Calculated properties

HSE predicts that interstitial C near the interface of SiO2 on 4H-SiC(1-100) (0.9 Å into the 4H-SiC from interface 1, bonded to 3 C at charge +2, bonded to 3 C + 1 Si at charge -4) (remark: one site in one model; includes a wider rearrangement of the stack; the defect moves or rebonds away from this site; this method missed its lab check) has a vertical (+1 → 0) level relative to the valence band maximum of 4H-SiC of 2.07 eV, a relaxation energy after the vertical transition from charge +1 to 0 of 0.48 eV, a vertical (0 → +1) level relative to the valence band maximum of 4H-SiC of 0.64 eV, a relaxation energy after the vertical transition from charge 0 to +1 of 0.94 eV and a mass-weighted displacement ΔQ between charge states +1 and 0 of 2.2 amu^½ Å. HSE predicts that an O vacancy near the interface of Al2O3 on 4H-SiC(0001) (4.8 Å into the amorphous Al2O3 from interface 1, the Si face, (0001), of 4H-SiC against Al2O3, at a site bonded to 4 Al) (remark: one site in one model; a metastable level; a lower structure may be missing; this method missed its lab check) has a vertical (+1 → +2) level relative to the valence band maximum of 4H-SiC of -0.02 eV, a relaxation energy after the vertical transition from charge +1 to +2 of 1.85 eV and a mass-weighted displacement ΔQ between charge states +2 and +1 of 2.9 amu^½ Å.